* Cd2S3TeZn2 [P3m1, no. 156]: r2SCAN volume 24.7 Å³/atom
* Cd2Hg6S3SeTe4 [Pm, no. 6]: Stillinger-Weber (force field) volume 29.5 Å³/atom